Simulation summary

compound & case & theory & remark & result \\
\hline
hydroxylated (101) face of α-cristobalite (SiO$_{2}$) bearing 4.9 Q³ silanols per nm² & etch step (*O)3SiF + HF(g) → (*O)2SiF2 + *OH (HF breaking the Si-O back bond; biaxially strained by -2%), 1.57 nm² slab model & r2SCAN+rVV10 & charges from the smooth valence density & combined Bader charge at the saddle point of the atoms originally in the gas phase -0.10 e; q$_{Bader}$ summed over the atoms from the gas (adsorbed product state) -0.14 e \\
clean GaP(001)-2×4 with mixed dimers & reaction H2O(g) → OH* + H* (dissociative adsorption; OH goes to the Ga atom and H to the P atom) at the two atoms of one dimer (bare Ga and bare P), lateral cell size 2.36 nm² & r2SCAN+rVV10 & charges from the smooth valence density & Q$_{Bader}$ (gas-derived atoms, transition state) -0.36 e; total atomic charge from Bader analysis of the atoms that came from the gas, products adsorbed -1.06 e \\
amorphous Al$_{2}$O$_{3}$ with 7.2 × 10¹⁴ F atoms/cm² & etch step HCl(g) → Cl (on 1 Al) + H (on 1 O), with the surface's O-Al and O-Al parted (HCl splitting its H-Cl bond, starting over Al and O), 1.11 nm² slab model & r2SCAN+rVV10 & a surface atom is also pulled from its site; one patch of a glass that a learned potential made; the surface is metastable, as it has a lower form; charges from the smooth valence density & q$_{Bader}$ summed over the atoms from the gas (adsorbed product state) -0.13 e \\
anatase TiO$_{2}$(101) fluorinated to 5.2 terminal plus 5.2 bridging F per nm² & etch step *TiF2 + HCl(g) → *TiF2-Cl + H (on 1 O) (HCl splitting its H-Cl bond), 1.16 nm² slab model & r2SCAN+rVV10 & charges from the smooth valence density & combined Bader charge at the saddle point of the atoms originally in the gas phase 0.06 e; q$_{Bader}$ summed over the atoms from the gas (adsorbed product state) 0.22 e \\